| compound | space group | case | theory | remark | result |
|---|---|---|---|---|---|
| vanadium aluminum carbide | P63/mmc | Ru-for-Al substitution (Ru_Al) | DFT-r2SCAN | - | magnetic moment of Ru 0.0 μB; relaxation volume 0.4 Å³; shortest Ru-V distance 2.73 Å; shortest Ru-Al distance 2.79 Å |
| pentatitanium trisilicide | P63/mcm | vacancy-assisted Ru migration, replacing titanium, with a titanium-site vacancy as its partner | DFT-r2SCAN | - | magnetic moment of Ru (in the lowest state) 0.02 μB; relaxation volume (in the lowest state) -12.5 Å³; shortest Ru-Si distance (in the lowest state) 2.50 Å; shortest Ru-Ti distance (in the lowest state) 2.55 Å |
| copper | Fm-3m | solute element Ru at the (111)-oriented free surface, unreconstructed stepped (332) surface, 11.7 Å wide terraces, close-packed B steps with triangular microfacets, one first-layer Cu at the terrace center replaced by Ru every 7.6 Å parallel to the step | RPBE on rescaled PBEsol geometries | relaxed with another moment than this method's | magnetic moment of Ru 0.0 μB |
| IrO2 | P42/mnm | Ru on O's site | optB86b-vdW on r²SCAN geometries | - | magnetic moment of Ru 0.34 μB |
| zirconium | P63/mmc | Ru substitutional (Ru_Zr) | DFT-r2SCAN | - | magnetic moment of Ru 0.0 μB; relaxation volume -10.8 Å³; shortest Ru-Zr distance 2.65 Å |